Simulation summary

compound & space group & theory & remark & result \\
\hline
DySnF7 & P21 & r²SCAN & 4f levels left out & E$_{hull}$ 8 meV/atom; volumetric mass density 5.16 g cm⁻³; DFT+SOC formation energy -3.524 eV per atom \\
UIr$_3$B$_2$ & No. 191 & r²SCAN & - & U 6d orbital occupancy per atom 2.7; centroid of the occupied U 6d PDOS (E$_F$ = 0) -3.82 eV; U 5f orbital occupancy per atom 2.9; centroid of the occupied U 5f PDOS (E$_F$ = 0) -1.35 eV; Ir 5d orbital occupancy per atom 7.7; centroid of the occupied Ir 5d PDOS (E$_F$ = 0) -4.01 eV \\